{"compound": "the aqueous cleavage of the Ge-Ge bond of Ge(OH)3-GeH3 (a cluster model of germanium) by water (helped by H3PO4)", "system": "3 further explicit waters, etchant at 1 mol/L, an alternative to the lowest path found, associative path", "method": "LC-ωPBE-D3(BJ)/SMD//B3LYP-D4", "remark": "this method missed its lab check; ωB97M-V's barriers for Ge and SiGe are far above those from measured etch rates", "ΔG‡(25 °C, largest rise from reactants or any earlier minimum) [kJ mol⁻¹]": 181.1}